Calculated properties

At the r2SCAN+rVV10 level, the etch step (*O)3Si(OH) + H2O(g) + H2O(g) → (*O)2Si(OH)2 + *OH + H2O(g) (H2O breaking the Si-O back bond, with a second H2O as the proton's relay) on OH-terminated amorphous SiO₂ (4.1 OH nm⁻²) (reacting Si initially has O nearest neighbors at 1.60, 1.63, 1.64 and 1.64 Å and loses its bond to the one at 1.64 Å, 1.45 nm² cell) (remark: one patch of a glass that a learned potential made; one site of one small amorphous model; the surface is metastable, as it has a lower form) shows a theoretical E_gap (thin slab, incl. surface states, before reaction) of 6.21 eV, a theoretical thin-slab energy gap at the reaction saddle point, taking surface states into account of 6.15 eV and a theoretical post-step slab gap (thin slab, incl. surface states, free of gaseous products) of 6.17 eV.
According to HSE06-D3(BJ)//r2SCAN+rVV10, the etch step H(g) → H (on the site's neighbour Si), with none of the surface's bonds parted (the first reaction of H• near the Si-Si back bond of (*O)(*Si)(*SiH)SiH; O inserted in one of its back bonds) on Si(100)-(2×1):H with one H per dimer atom (simulation cell of 1.18 nm²) (remark: its k-points omit Γ, so the gap may be too wide) has a theoretical E_gap (thin slab, incl. surface states, before reaction) of 2.29 eV, a pre-reaction highest occupied energy level of the slab with respect to vacuum of -5.59 eV, an energy of the lowest unoccupied state of the initial slab, referenced to vacuum of -3.31 eV and a theoretical E_g of the thin slab with adsorbed products, surface states included of 0.88 eV.